Computed values

Task: estimate the HSE06 result for near-interface N_O in an a-SiO2/a-InGaZnO4 stack (at a depth of 6.3 Å in amorphous InGaZnO4 from interface 2) (remark: one site in one model; a metastable level; the glass itself may hold the carrier; this method missed its lab check).
Answer: E(+1/0) − EV, with EV of amorphous InGaZnO4 2.39 eV and E(0/-1) − EV, with EV of amorphous InGaZnO4 2.08 eV